{"formula": "AuClCs2", "sg": "Cmcm, orthorhombic", "case": "under biaxial strain of +1.2% in the (001) plane", "xc": "DFT (PBEsol)", "V/N [Å³/atom]": 40.6}